Calculated properties

| formula | symmetry | system | functional | remark | result |
|---|---|---|---|---|---|
| Li5Sn7 | I4mm, no. 107 | - | PET-MAD-S 1.6 (machine-learned potential) | - | lowest optical phonon at the zone centre (negative if imaginary) -36.09 cm⁻¹ |
| trigonal selenium | P3221, no. 154 | under uniaxial strain of -2.25% in the [11-20] direction | MACE-MPA-0+D3(BJ) (machine-learned potential) | doubtful: it relaxed to a cell whose proportions differ from the given one's by over 8% | lowest optical phonon at the zone centre (negative if imaginary) 84.90 cm⁻¹ |
| Li2TaAsO6 | P4/m, no. 83 | - | PET-OMat-S (machine-learned potential) | - | lowest optical phonon at the zone centre (negative if imaginary) -220.7 cm⁻¹ |
| laurite (ruthenium disulfide) | - | - | rev-vdW-DF2 | - | lowest optical phonon at the zone centre (negative if imaginary) 173.9 cm⁻¹ |
| In2Ga3AlP6 | Cm, no. 8 | - | GFN1-xTB (tight binding) | - | lowest optical phonon at the zone centre (negative if imaginary) 41.96 cm⁻¹ |
| InSbSe3 | R3m, no. 160 | (0001) plane strained biaxially by -0.75% | rVV10 | - | lowest optical phonon at the zone centre (negative if imaginary) 42.81 cm⁻¹ |
| MgZnO2 | R-3m, no. 166 | under uniaxial strain of +3% in the [11-20] direction | r2SCAN | - | lowest optical phonon at the zone centre (negative if imaginary) 103.6 cm⁻¹; mean electronic relative permittivity 3.786; long-wavelength refractive index (mean over directions) 1.946 |
| TiAl | P-6m2 | - | optB86b-vdW | - | lowest optical phonon at the zone centre (negative if imaginary) 178.8 cm⁻¹ |
| LuIn3 | Pm-3m, no. 221 | constrained to the LaIn3 lattice | vdW-DF-cx | - | lowest optical phonon at the zone centre (negative if imaginary) 64.94 cm⁻¹ |
| Fe2CoPt | Cmmm | - | EAM (force field) | - | lowest optical phonon at the zone centre (negative if imaginary) 82.23 cm⁻¹ |
| Al4P2AsSb | Pmm2, no. 25 | at p = 3 GPa | PBE | - | lowest optical phonon at the zone centre (negative if imaginary) 67.26 cm⁻¹ |
| Nb2CGe MAX phase | - | - | PBEsol | - | lowest optical phonon at the zone centre (negative if imaginary) 101.9 cm⁻¹ |